| formula | space group | functional | remark | total (electronic + ionic) dielectric constant | measured |
|---|---|---|---|---|---|
| CsSe4TlY2 | P-6m2, hexagonal | PBEsol | - | 15.5 | - |
| Ag4MgS8Si2Zn | Amm2, orthorhombic | PBEsol | doubtful | 9.1 | - |
| CuAg3Al4O8 | R-3m | PBEsol | - | 10.6 | - |
| BaCa3Au2O4Cl2 | Pm | PBEsol | - | 9.7 | - |
| BiCa2O6Sb | R-3, rhombohedral | r2SCAN | - | 23.0 | - |
| ZnTa2O6 | P42/mnm | PBEsol | - | 40.1 | ZnTa2O6 (Pbcn): static permittivity 38 (ceramic, microwave frequency) |
| BaO4Sn3 | P-62c, hexagonal | r2SCAN+D3(BJ) | - | 12.8 | - |
| CoCuS2 | P21/m, monoclinic | PBEsol | doubtful | 20.6 | - |
| Al2Ga4P5As | P1 | PBEsol | - | 12.2 | - |
| Rb3K2CuP2 | R-3m | PBEsol | doubtful | 15.5 | - |
| Bi2Cs2K2LiRb | R3m, rhombohedral | PBEsol | doubtful | 15.9 | - |
| ordered Al0.75Ga0.25O | C2, monoclinic | PBEsol | - | 10.7 | - |
| half-Heusler TiIrAs | F-43m | PBEsol | doubtful | 26.0 | - |
| HfIn2O7Si | Cm, monoclinic | PBEsol | - | 10.6 | - |
| K4Li2AsSb | Amm2 | PBEsol | doubtful | 12.7 | - |
| Ba2Cu2O3 | C2/m, monoclinic | SG4 | - | 11.0 | - |
| Mg2AgGaS4 | I-42m | PBEsol | - | 7.9 | - |
| Al2As3Cd3GaSe3 | Cm, monoclinic | PBEsol | doubtful | 12.7 | - |
| LiAlTe2 | I-42d | PBEsol | - | 8.4 | - |
| CsCuSe2Zn | Cmme, orthorhombic | PBEsol | - | 10.5 | - |
| HgMg4PbSe4Te2 | Cm, monoclinic | PBEsol | - | 11.2 | - |
| antifluorite Li2Te | - | PBEsol | - | 8.4 | - |
| AlIn2B3P3Sb3 | P31m | PBEsol | doubtful | 12.9 | - |
| CsRbAg6S4 | C2/m | PBEsol | - | 8.0 | - |
| AlGa2O6Sc | R3, rhombohedral | PBEsol | - | 15.8 | - |
| H4PtSr | Immm, orthorhombic | PBEsol | - | 12.3 | - |
| GeH12SiSr2 | R-3m, rhombohedral | PBEsol | - | 13.1 | - |
| AgSe2Y | P2/m, monoclinic | PBEsol | - | 16.3 | - |
| BaSr2Te3 | C2/c, monoclinic | PBEsol | - | 12.1 | - |
| Pb2SrTe3 | Immm, orthorhombic | PBEsol | - | 62.4 | - |
| Mg2Se4SnZn | I-42m, tetragonal | PBEsol | - | 12.2 | - |
| MgSb2Sr2 | Cmc21, orthorhombic | PBEsol | doubtful | 16.5 | - |